Calculated properties

When SrSi2 (R-3m, rhombohedral) is calculated with PBEsol+U, the average DOS within approximately ±0.4 eV of the Fermi level is 0.209 states/eV per atom.
We ran DFT (PBEsol) on InZr2ScN (P4/mmm, tetragonal) and found that its average DOS within approximately ±0.4 eV of the Fermi level is 0.642 states/eV per atom.
When BiLuO3(1 0 0) surface (Pnma, orthorhombic) (d_slab = 9.1 Å) is calculated with HSE06 hybrid DFT, the conduction band minimum below the vacuum level is 2.91 eV.
We ran HSE12s on Al5Ni2Co2Ru (P4mm, tetragonal) and found that its magnetic moment per atom is 0.27 μ_B/atom.